| crystal | space group | case | theory | remark | result |
|---|---|---|---|---|---|
| CsBO2 | C2 | (40-1) surface | r2SCAN+rVV10 | perhaps lowered by a distortion | specific surface energy 0.25 J/m^2 |
| gallium sesquisulfide (Ga₂S₃) | Cmc2₁, no. 36 | (010) face | HSE06, with the vacuum from r2SCAN+rVV10 | - | HSE06 ionization potential of the most stable surface 7.17 eV; electron affinity (EA) from the HSE06 hybrid functional 4.51 eV |
| LuYPd₂(331) surface | Fm3̄m, no. 225 | - | DFT-r2SCAN | - | specific surface energy 1.26 J/m^2 |
| MoAl₃ | Immm, no. 71 | - | DFT-r2SCAN | - | net magnetization 0.00 μB/atom |
| ScOs₂SiC | Cmcm, no. 63 | - | DFT-r2SCAN | - | volumetric mass density 10.70 g/cm³; energy of cohesion 6.98 eV/atom; total density of states (TDOS) at EF 0.436 per eV per atom |
| Si: silicon with 2 B, 1 F and 1 H added, and 1 Si removed, in charge state −1, structure 12677a | - | - | PBEsol | - | energy change from the start -0.62 eV |
| In2TeO6 | P321 | - | DFT-r2SCAN | - | net magnetization 0.00 μB/atom |
| Ge₉As | P3m1, no. 156 | - | DFT-PBEsol | - | formation energy 0.06 eV/atom |